Computed values

Calculations on the reaction Si-H + H2O → Si-OH + H2 of one molecule with one Si-H bond in hydrogenated amorphous silicon carbide (SiC:H) with 42% H (modelled as Si40C44H60) (at one 1.49 Å bond picked for a low transition state, with the attacked Si bonded to H at 1.49, C at 1.85, C at 1.93 and C at 1.97 Å, and the leaving H to 1 Si) with PBE0-D3(BJ) on r²SCAN+rVV10 geometries (remark: the glass is a bond-switching model) yield a calculated gap of the cell at Γ (before the molecule comes) of 4.47 eV, a calculated gap of the cell at Γ (with the molecule beside it, before it reacts) of 4.46 eV, a calculated gap of the cell at Γ (at the transition state) of 4.47 eV and a calculated gap of the cell at Γ (in the product) of 4.47 eV.

Calculations on the reaction Y-O + HF → Y-F + H-O of one molecule with one Y-O bond in a-Y<sub>2</sub>O<sub>3</sub> (for one 2.32 Å Y–O bond chosen for its low-energy transition state, attacked Y coordinated by 6 O, leaving O by 3 Y, Y–O–Y angles 96° and 131° to that bond) with PBE0-D3(BJ) on r²SCAN+rVV10 geometries (remark: a learned potential made the glass) yield a calculated gap of the cell at Γ (before the molecule comes) of 5.98 eV.

With PBE0-D3(BJ) on r²SCAN+rVV10 geometries, we obtain for the reaction Sn-O + HF → Sn-F + H-O of one molecule with one Sn-O bond in a-SnO<sub>2</sub> (one bond selected for low E<sub>TS</sub>, r = 1.93 Å, CN(attacked Sn) = 5 O, CN(leaving O) = 2 Sn, θ(Sn–O–Sn) = 141°) (remark: a learned potential made the glass; the molecule falls apart with no barrier; the attacked bond doesn't fully break) a calculated gap of the cell at Γ (in the product) of 3.01 eV.

Calculations on the reaction Si-C + H2 → Si-H + H-C of one molecule with one Si-C bond in Si<sub>28</sub>B<sub>24</sub>N<sub>54</sub>C<sub>8</sub>H<sub>10</sub> model of amorphous SiBCN with 8 at.% hydrogen (at one 1.77 Å bond picked for a low transition state and for a low product, with the attacked Si bonded to 2 N and 1 C, and the leaving C to 1 B and 2 Si at angles of 110° and 117° to the bond) with r²SCAN+rVV10 (remark: the glass is a bond-switching model; this glass's gap and easiest reactions may be those of defects; the attacked bond doesn't fully break) yield a calculated gap of the cell at Γ (at the transition state) of 2.62 eV and a calculated gap of the cell at Γ (in the product) of 2.51 eV.

Calculations on the reaction Hf-O + NH3 → Hf-NH2 + H-O of one molecule with one Hf-O bond in amorphous HfSiO4 (at one 2.11 Å bond picked as typical, with the attacked Hf bonded to 6 O, and the leaving O to 1 Si and 2 Hf at angles of 92° and 135° to the bond) with PBE0-D3(BJ) on r²SCAN+rVV10 geometries (remark: a learned potential made the glass; the attacked bond doesn't fully break) yield a calculated gap of the cell at Γ (at the transition state) of 6.17 eV and a calculated gap of the cell at Γ (in the product) of 6.33 eV.

Calculations on the reaction Si-C + HF → Si-F + H-C of one molecule with one Si-C bond in CH<sub>2</sub>-bridged OSG (SiCOH) with CH<sub>2</sub> at 25% of the bridging sites (modeled as Si<sub>32</sub>C<sub>16</sub>O<sub>48</sub>H<sub>32</sub>) (one site picked for a low-lying TS, d(Si–C) = 1.85 Å, attacked Si bound to 2 O + 2 C, leaving C to 2 H + 2 Si, ∠Si–C–X = 107°, 108°, 120°) with PBE0-D3(BJ) on r²SCAN+rVV10 geometries (remark: the glass is a bond-switching model) yield a calculated gap of the cell at Γ (before the molecule comes) of 7.13 eV, a calculated gap of the cell at Γ (with the molecule beside it, before it reacts) of 7.24 eV, a calculated gap of the cell at Γ (at the transition state) of 7.35 eV and a calculated gap of the cell at Γ (in the product) of 7.31 eV.

With PBE0-D3(BJ) on r²SCAN+rVV10 geometries, we obtain for the reaction Si-H + HF → Si-F + H2 of one molecule with one Si-H bond in hydrogenated amorphous silicon carbonitride (SiCN:H) with 39% H (modelled as Si36N22C28H54) (at one 1.47 Å bond picked as typical, with the attacked Si bonded to 1 H and 3 N, and the leaving H to 1 Si) (remark: the glass is a bond-switching model) a calculated gap of the cell at Γ (before the molecule comes) of 5.49 eV, a calculated gap of the cell at Γ (with the molecule beside it, before it reacts) of 5.54 eV, a calculated gap of the cell at Γ (at the transition state) of 5.42 eV and a calculated gap of the cell at Γ (in the product) of 5.53 eV.

With r²SCAN+rVV10, we obtain for the reaction Si-Si + HF → Si-F + H-Si of one molecule with one Si-Si bond in amorphous hydrogenated silicon with 10 at.% hydrogen content (simulated as H<sub>12</sub>Si<sub>108</sub>) (at a 2.37 Å bond chosen as representative, where the Si under attack is bound to 4 Si and the departing Si to 4 Si, the latter's back bonds at 90°, 96° and 116° to the bond) (remark: a learned potential made the glass) a calculated gap of the cell at Γ (before the molecule comes) of 1.25 eV, a calculated gap of the cell at Γ (with the molecule beside it, before it reacts) of 1.23 eV and a calculated gap of the cell at Γ (in the product) of 1.26 eV.

Calculations on the reaction Si-O + H2 → Si-H + H-O of one molecule with one Si-O bond in porous organosilicate glass (SiCOH) with a CH3:Si ratio of 2:3 (Si<sub>27</sub>C<sub>18</sub>O<sub>45</sub>H<sub>54</sub> model) (representative scissile bond of 1.62 Å, attacked Si center bearing 3 O and 1 C, departing O 2-fold coordinated by Si with a bond angle of 139°) with PBE0-D3(BJ) on r²SCAN+rVV10 geometries (remark: the glass is a bond-switching model) yield a calculated gap of the cell at Γ (before the molecule comes) of 7.77 eV, a calculated gap of the cell at Γ (with the molecule beside it, before it reacts) of 7.80 eV, a calculated gap of the cell at Γ (at the transition state) of 6.24 eV and a calculated gap of the cell at Γ (in the product) of 7.61 eV.

With PBE0-D3(BJ) on r²SCAN+rVV10 geometries, we obtain for the reaction Zr-O + H2O → Zr-OH + H-O of one molecule with one Zr-O bond in a-Zr<sub>2</sub>Al<sub>2</sub>O<sub>7</sub> (for cleavage of one typical Zr–O bond of length 2.28 Å, Zr center bound to 8 O, departing O bound to 2 Al and 2 Zr, angles at O of 99°, 102° and 135° to the bond) (remark: a learned potential made the glass) a calculated gap of the cell at Γ (before the molecule comes) of 5.81 eV and a calculated gap of the cell at Γ (with the molecule beside it, before it reacts) of 5.83 eV.

Calculations on the reaction Si-O + HF → Si-F + H-O of one molecule with one Si-O bond in amorphous Zn2SiO4 (at one 1.63 Å bond picked as typical, with the attacked Si bonded to 4 O, and the leaving O to 1 Si and 2 Zn at angles of 122° and 129° to the bond) with PBE0-D3(BJ) on r²SCAN+rVV10 geometries (remark: a learned potential made the glass; the molecule is no longer intact at the start) yield a calculated gap of the cell at Γ (with the molecule beside it, before it reacts) of 4.80 eV.

With PBE0-D3(BJ) on r²SCAN+rVV10 geometries, we obtain for the reaction Ge-O + HF → Ge-F + H-O of one molecule with one Ge-O bond in a-GeO<sub>2</sub> (one bond selected for low E<sub>TS</sub>, r = 1.76 Å, CN(attacked Ge) = 4 O, CN(leaving O) = 2 Ge, θ(Ge–O–Ge) = 110°) (remark: a learned potential made the glass) a calculated gap of the cell at Γ (before the molecule comes) of 5.89 eV and a calculated gap of the cell at Γ (with the molecule beside it, before it reacts) of 5.79 eV.